With r²SCAN, we obtain for an O atom (bonded to 2 In, 1 Ga and 1 Zn; 3.38 Å from the defect) at interstitial H (charge -1; as a hydroxyl; nearest metals Zn at 2.4 Å, Zn at 2.5 Å, Zn at 2.6 Å, In at 3.3 Å and Ga at 3.4 Å) in amorphous InGaZnO4 of low density (5.53 g/cm³) (remark: not checked against measurements; a learned potential made the glass; it may ionize in a larger cell; metals trap two of the electrons, and in HSE06 such forms are almost never as stable as charge +1; includes a lasting rearrangement of the glass; without the cell's charged background, about 0.2 eV higher per unit of positive charge; with the core hole its sign may differ) an initial-state O 1s binding-energy shift (relative to its element's mean in the defect-free film) of -0.12 eV and an initial-state O 1s binding-energy shift (relative to the same atom without the defect) of -0.58 eV.